indium gallium zinc oxide (InGaZnO₄) (P2/m, #10), Zn_Ga defect, Ga and Zn ordered in rows, charge 0, spin 1/2, about Cs symmetry, nucleus: In with 6 O at 2.15 to 2.25 Å, 3.15 Å from the atom with the most spin | DD-PBE0 on HSE06 geometries (remark: the isotropic part lacks core polarization) | isotropic hyperfine coupling constant a_iso for ¹¹⁵In -12.5 MHz | ¹¹⁵In anisotropic HF coupling A_aniso (A∥ = A_iso + 2A_aniso) -0.40 MHz
non-crystalline SiO₂ with 4.1 surface OH groups per square nanometer, reaction O-H* + SiMe3Cl → O-SiMe3* + HCl (SiMe3Cl = chlorotrimethylsilane), A = 1.45 nm², P = 10 Pa | transition-state theory on optB88-vdW//r2SCAN+rVV10 (remark: not checked against measurements; one patch of a glass that a learned potential made; the slab has a lower form) | Arrhenius activation energy for desorption of the gaseous product at 250 °C 0.30 eV | log10 k in s⁻¹ for the product desorption step at 250 °C 12.5